First-principles data

Compound	Functional	Shortest adsorbate-to-substrate C–Rh bond distance [Å]	Shortest adsorbate-to-substrate O–Rh bond distance [Å]	Largest C-C bond length inside the adsorbate [Å]	r(C–H) within the adsorbate [Å]	r(C–O) within the adsorbate [Å]
CH2C(C)O adsorbate on Rh(111)	rev-vdW-DF2	1.92	2.10	1.48	1.09	1.32